First-principles data

| crystal | space group | system | theory | remark | surface energy [J/m2] | measured |
|---|---|---|---|---|---|---|
| Ti2Mo3 | R-3m | (11-20) surface, 6.6 Å film | PBEsol | - | 2.7 | - |
| ScSeS | P21 | (100) slab, 14.7 Å slab | r2SCAN+D3(BJ)-ATM | doubtful: it includes the strain energy of another functional's geometry | 0.7 | - |
| ZnInPS | R3m | (11-20) slab, 8.0 Å slab | r2SCAN | - | 0.6 | - |
| ramsdellite titanium(IV) oxide | Pnma | (100) slab, 9.4 Å slab | MS2 | doubtful: it includes the strain energy of another functional's geometry | 0.8 | TiO2 (rutile, P42/mnm): mean surface energy 2.2 J/m² (calorimetry) |
| PtSbAs | P213 | (001) slab, 15.6 Å slab | N12-SX | doubtful: it includes the strain energy of another functional's geometry | 1.1 | - |
| Ga3NP2 | Imm2 | (010) slab, 16.4 Å slab | LDA | doubtful: it includes the strain energy of another functional's geometry | 1.0 | - |
| Ni7Al | I4/mmm | (100) slab, 7.0 Å slab | r2SCAN | - | 2.5 | - |
| Ga2Al3AsSb4 | Cm | (010) slab, 6.4 Å slab | PET-OMat-S (machine-learned potential) | - | 0.5 | - |
| Hg2Zn3Se3Te2 | Cm | (010) slab, 8.5 Å slab | HSE06 | - | 0.2 | - |
| Nb5WMn4 | P4/mmm | (110) slab, 8.7 Å slab | SevenNet-0 (machine-learned potential) | - | 2.4 | - |
| tristrontium diarsenide | Immm | (100) slab, 11.4 Å slab | HISS | doubtful: it includes the strain energy of another functional's geometry | 0.8 | - |
| MgCu2Zn4 | I4/mmm | (100) slab, 9.5 Å slab | r2SCAN | - | 1.3 | - |
| Ag3Te2 | P-421m | (001) slab, 10.2 Å slab | HSE03 | doubtful: it includes the strain energy of another functional's geometry | 0.2 | - |
| NbRu3Ge2 | P4/mmm | (101) slab, 11.4 Å slab | r2SCAN+SOC | - | 2.0 | - |
| AgTeF6 | Fm-3m | (110) slab, 9.1 Å slab | TM | doubtful: it includes the strain energy of another functional's geometry | 0.2 | - |
| VNiGe | P21/m | (010) surface, 6.1 Å film | HSE06 | doubtful: it includes the strain energy of another functional's geometry | 2.2 | - |
| Cs2MgI4 | I4/mmm | (100) slab, 8.7 Å slab | PBEsol | - | 0.1 | - |
| Fe3Co2Pt | P-3m1 | (10-10) slab, 14.0 Å slab | PBEsol | doubtful: the cells may differ in a second way, such as a distortion that only some of them made, so their differences needn't come from the stated change | 2.3 | - |
| Y3PdAg2 | P4/mmm | (110) slab, 10.0 Å slab | r2SCAN | - | 1.1 | - |
| Y2RhZn6 | P-3m1 | (11-20) slab, 8.4 Å slab | HSE12s | doubtful: it includes the strain energy of another functional's geometry | 1.2 | - |
| Hf3TaMn4 | P4/mmm | (110) slab, 4.4 Å slab | r2SCAN | doubtful | 1.8 | - |
| SrGaAlSe4 | P4/nbm | (101) surface, 4.8 Å film | PBEsol | - | 0.3 | - |
| BaRh4Sn6 | I-42m | (001) slab, 4.8 Å slab | PBEsol | - | 1.1 | - |
| CoAuIn3 | P3m1 | (11-20) slab, 9.0 Å slab | HISS | doubtful: it includes the strain energy of another functional's geometry | 1.0 | - |